First-principles data

formula & space group & theory & ΔE$_f$ [eV per atom] & experiment \\
\hline
hexagonal AlGa$_3$U$_2$ & P$\bar{6}$m2 & r2SCAN & -0.3 & - \\
Ba6ZrS8 & Fm-3m & r2SCAN & -2.3 & - \\
Ca4RhIn & C2/c & r2SCAN & -0.4 & - \\
hexagonal GaMg$_2$ & P$\bar{6}$2c & r2SCAN & -0.2 & formation enthalpy -27.2 kJ/mol (derived from measured fusion and liquid mixing enthalpies, fusion and mixing calorimetry) \\
hexagonal PdMgEr & P$\bar{6}$2m & r2SCAN & -0.7 & - \\
hexagonal NiGd$_2$P$_2$ & P6$_3$/mmc & r2SCAN & -1.5 & - \\
Cd5Al2Te8 & I-4m2 & HSE06 & -0.6 & - \\
monoclinic BaGeS$_3$ & P2$_1$/c & r2SCAN & -1.3 & - \\
monoclinic WMnYRbO$_6$ & P2$_1$ & r2SCAN+U & -2.7 & - \\
allochalcoselite (PbCu$_6$O$_8$Se$_2$Cl$_5$) & - & r2SCAN+U & -0.9 & - \\
Rb2CuBr5 & P4/mmm & r2SCAN+rVV10 & -1.1 & - \\
Na2Si2O5 & Pbcn & HSE06 & -2.6 & formation enthalpy -589.22 kcal/mol (α, 298 K, form stable above 951 K) \\
orthorhombic PdLi$_2$O$_2$ & Immm & HSE06 & -1.5 & - \\
trigonal Ir$_2$SrP$_2$ & P3$_2$21 & r2SCAN & -1.0 & - \\
tetragonal Ag$_4$SbSe$_5$ & I4/m & r2SCAN & -0.1 & - \\
orthorhombic Bi$_3$Ba$_2$ & Immm & r2SCAN+rVV10 & -1.0 & - \\
orthorhombic CrY$_2$SbO$_7$ & Imma & r2SCAN+U & -3.0 & - \\
MgHgTe2 & R3m & r2SCANh & -0.7 & - \\
ullmannite-type PdSbS & - & r2SCAN & -0.4 & - \\
Ba5Sb2O2 & Ima2 & r2SCAN+rVV10 & -2.0 & - \\
rhombohedral Sn$_3$As$_2$Te$_2$S$_4$ & R$\bar{3}$m & r2SCAN+rVV10 & -0.3 & - \\
CdBeSe2 & I-42d & r2SCAN+rVV10 & -0.8 & - \\
monoclinic Pd$_4$Co$_3$ & C2/m & PBEsol & 0.1 & - \\
Hf2ZnAl3 & R-3m & r2SCAN & -0.5 & - \\
D019 Ir$_3$W & P6$_3$/mmc & r2SCAN & -0.4 & - \\
rhombohedral Sb$_4$As$_3$ & R$\bar{3}$m & r2SCAN+D4 & 0.0 & - \\
rhombohedral BeCu$_4$Hf & R3m & r2SCAN & -0.2 & - \\
U$_2$RuGa$_8$ & P4/mmm & r2SCAN & -0.4 & - \\
La2O2(SO4) & C2/c & r2SCAN & -3.0 & - \\
orthorhombic GaZnMnTi & Pmmm & r2SCAN & -0.3 & - \\
rock-salt CaTe & Fm$\bar{3}$m & r2SCAN+rVV10 & -1.9 & formation enthalpy -272.1 kJ/mol \\
orthorhombic Ni$_4$CoLa & Cmmm & r2SCAN & -0.2 & Ni4CoLa (CaCu5 type, P6/mmm): formation enthalpy -147.3 kJ/mol (298 K) \\